First-principles data

* Al1 Fe4 Ge1 (space group C2/m): DFT (r2SCAN) magnetovolume expansion 10.80 %, magnetic deformation parameter (Σ_M) 2.27 %